Formula, Symmetry, Case, Theory, Theoretical smallest direct gap [eV]
GaBrI2, Cm, -, HSE06+D3, 2.803
RbLiMg3O4, Cm, -, HSE12s, 5.449
PdCs2Br4, I4/mmm, on the lattice of Rb2PdBr4, HSE06, 2.860
SnZn2SiAs3P, P1, -, HISS+SOC, 2.037
Ge5Si3, R3m, "+2.4% uniaxial strain along [11-20], other dimensions held", GFN1-xTB (tight binding), 0.573
BaCdBiBr, R-3m, on the lattice of BaSrBiBr, HSE06, 0.271
PbGe4S2Se3, R3m, -, PBEsol, 0.260
VGaO4, C2/m, on the lattice of AlVO4, M05-2X, 7.319